Calculated properties

| crystal | symmetry | case | theory | remark | calculated max. energy gap near EF [eV] | calculated electronic gap between occupied and empty levels [eV] |
|---|---|---|---|---|---|---|
| FrCoF3 (francium cobalt fluoride) | P63/mmc, No. 194 | V_Co^0 defect, 30-atom supercell | r²SCAN | doubtful: the run may have ended in a false, metastable or unconverged electronic or spin state | 1.256 | 0.180 |